Computed values

PBE+D3(BJ) run on MoSSe (space group Imm2), sheet, 1 layer finished: mean nearest-neighbour distance = 2.442 Å, thickness excluding van der Waals radii = 3.390 Å, a-axis length = 3.217 Å, unit-cell edge length b = 5.565 Å
GGA-PBE run on BN, (110) film, ~9 Å thick, outermost B replaced by In finished: mean nearest-neighbour distance = 1.653 Å, thickness excluding van der Waals radii = 9.410 Å, nearest-neighbor distance between a substituted site and the rest of the film = 2.265 Å
rev-vdW-DF2 run on GeBiSbSe4 (space group R3m, No. 160), sheet, thickness of 2 layers finished: mean nearest-neighbour distance = 2.812 Å, thickness excluding van der Waals radii = 23.73 Å, mean interlayer distance = 13.18 Å
GGA-PBEsol run on ordered Hf0.5Ti0.5C (space group P4/mmm, No. 123), (110) surface plane, 6.7 Å thick film finished: mean nearest-neighbour distance = 2.181 Å, slab thickness d between the centres of the outermost atoms = 4.549 Å, minimum nearest-neighbour distance = 2.092 Å
r²SCAN run on SnS2 (space group I-42d, No. 122), (110) surface plane, 13.6 Å thick film finished: mean nearest-neighbour distance = 2.368 Å, slab thickness d between the centres of the outermost atoms = 14.07 Å, minimum nearest-neighbour distance = 2.208 Å
GGA-PBEsol run on ordered Ga0.5Al0.5N (space group P4/mmm, No. 123), (110) surface plane, 6.2 Å thick film finished: mean nearest-neighbour distance = 2.040 Å, slab thickness d between the centres of the outermost atoms = 4.277 Å, minimum nearest-neighbour distance = 1.977 Å
GGA-PBEsol run on Ga2AlN3 (space group P3m1), (11-20) surface, 4.7 Å film finished: mean nearest-neighbour distance = 1.847 Å, slab thickness d between the centres of the outermost atoms = 3.303 Å, minimum nearest-neighbour distance = 1.797 Å
PBE+D3(BJ) run on TiSnSe4 (space group P2/m, No. 10), sheet, 1-layer-thick film finished: mean nearest-neighbour distance = 2.597 Å, thickness excluding van der Waals radii = 3.183 Å, a-axis length = 3.593 Å, unit-cell edge length b = 6.561 Å
r²SCAN run on MoRuNi (space group C2/m, No. 12), (001) surface plane, 12.0 Å thick film finished: mean nearest-neighbour distance = 2.518 Å, slab thickness d between the centres of the outermost atoms = 10.18 Å, minimum nearest-neighbour distance = 2.457 Å
GGA-PBE run on InAlO3 (space group R3c), (11-20) surface, 7.8 Å film finished: mean nearest-neighbour distance = 1.917 Å, slab thickness d between the centres of the outermost atoms = 7.094 Å, minimum nearest-neighbour distance = 1.816 Å
GGA-PBE run on orthorhombic CoTe2, (001) surface plane, 3.9 Å thick film finished: mean nearest-neighbour distance = 2.403 Å, slab thickness d between the centres of the outermost atoms = 2.223 Å, minimum nearest-neighbour distance = 2.403 Å
GGA-PBE run on B2 TiRu (space group Pm-3m), (110) surface, 10.9 Å film finished: mean nearest-neighbour distance = 2.612 Å, slab thickness d between the centres of the outermost atoms = 8.721 Å, minimum nearest-neighbour distance = 2.532 Å